First-principles data

r²SCAN gives SSe<sub>2</sub>Y<sub>4</sub>Zn (P2/m, No. 10) (remark: metallic, and in good metals electrons carry most of the heat) a K/μ of 1.68, a longitudinal sound velocity of 4.99 km s⁻¹, a shear wave velocity of 2.87 km s⁻¹, a Debye velocity of 3.19 km s⁻¹, a Debye temperature (Θ<sub>D</sub>) of 331 K and a glass limit of κ<sub>lat</sub> of 0.73 W/m-K.
r2SCAN+rVV10 gives Cs<sub>4</sub>O<sub>4</sub>Rh (I4/m, No. 87) a calculated bandgap of 1.1 eV.